DFT results

crystal, space group, system, method, result
Ag2Pt5Mg(001) surface, P2/m, slab: large, the study of adsorption in BEEF-vdW (on RPBE's structures), BEEF-vdW ensemble spread in ΔE_ads(H2O) 0.11 eV; BEEF-vdW ensemble spread in ΔE_ads(NH3) 0.16 eV; σ_BEEF-vdW(ΔE_ads(H2O) − ΔE_ads(NH3)) 0.13 eV
Na7O4H(001) surface, P4/nmm, -, the study of adsorption in BEEF-vdW (on RPBE's structures), BEEF-vdW ensemble spread in ΔE_ads(H2O) 0.23 eV